formula & case & theory & remark & result \\
\hline
the reaction Al(N(CH3)2)2(EtCp)* → Al(N(CH3)2)(EtCp)* + N(CH3)2* on Al/Ir-terminated IrAl(110) & - & optB88-vdW//rev-vdW-DF2 & this method puts whole depositions too far uphill & reaction energy (each species adsorbed separately) 0.04 eV \\
diffusion of the Ni self-interstitial along the coincidence interface of Pnma NiSi(010) with two sheets of graphene & 4:21 surface unit cell match, twist angle 12.6°, graphene strain 2.4% and 1% & r²SCAN+rVV10 & the same calculation in r2SCAN missed its lab check; an idealized interface & segregation energy from the same defect in bulk NiSi (negative if bound) -1.29 eV \\